Simulation summary

Formula & System & Functional & Result \\
\hline
aqueous species WF4(OH)2²⁻ & octahedrally coordinated, triplet spin state & B3LYP-D4/C-PCM with 12 explicit outer waters & average tungsten–fluorine bond length 2.046 angstrom; W–O(H) bond length (avg.) 1.975 angstrom; H-bond count with outer waters (solute as donor) 2; H-bond count with outer waters (solute as acceptor) 9 \\
aqueous species WOF4(OH)²⁻ & oct., spin mult. 2 & B3LYP-D4/C-PCM with 12 explicit outer waters & average tungsten–fluorine bond length 2.025 angstrom; mean W–O(oxido) bond length 1.730 angstrom; W–O(H) bond length (avg.) 1.998 angstrom; H-bond count with outer waters (solute as donor) 1; H-bond count with outer waters (solute as acceptor) 9 \\